Computed values

We ran HSE06+D3(BJ) on TaWSn2S8 in P3m1 and found that its density of states within about 0.4 eV of the Fermi level is 0.164 states/eV per atom. We ran r²SCAN on Co5B2 in C2/c and found that its density of states within about 0.4 eV of the Fermi level is 0.835 states/eV per atom, its spin polarisation near the Fermi level is -61.02 % and its largest spin moment on one atom is 1.508 μB. We ran mTASK on Mn2ZrCSi in Cmcm (FM) and found that its density of states within about 0.4 eV of the Fermi level is 0.522 states/eV per atom, its spin polarisation near the Fermi level is 9.70 % and its largest spin moment on one atom is 2.733 μB. We ran r²SCAN on Ru6In5P in Immm and found that its density of states within about 0.4 eV of the Fermi level is 0.736 states/eV per atom.